Formula & Symmetry & Case & Theory & Result \\
\hline
Sr₃NTe & Pm3̄m & (211) face & r2SCAN & work function φ 2.50 eV \\
Ni₂InSb & Pmma & - & r2SCAN+rVV10 & average volume per atom 16.9 Å³/atom \\
Mg₂Hf₄N & P3̄m1 & - & r2SCAN & theoretical VBM–CBM gap 0.00 eV \\
ZnAlP₃ & Pnn2 & - & r2SCAN & magnetic moment 0.00 μB/atom \\
Fe₅Pt₄ & C2/m & - & r2SCAN & density 14.15 g/cm³; signed distance to the hull of all other phases (positive above) 101 meV/atom; cohesive energy of the solid 5.31 eV atom⁻¹; DOS at EF 0.64 per eV per atom \\
Ca₃Co₂PdN₂ & P4̄m2 & - & r2SCAN & density 4.65 g/cm³; signed distance to the hull of all other phases (positive above) 29 meV/atom; cohesive energy of the solid 4.36 eV atom⁻¹; DOS at EF 0.09 per eV per atom \\
Sr₂ErNbO₆ & C2/m & - & r2SCAN & density 6.32 g/cm³; signed distance to the hull of all other phases (positive above) 7 meV/atom \\
ZrNi2P2 & I4/mmm & - & r2SCAN & magnetic moment 0.00 μB/atom \\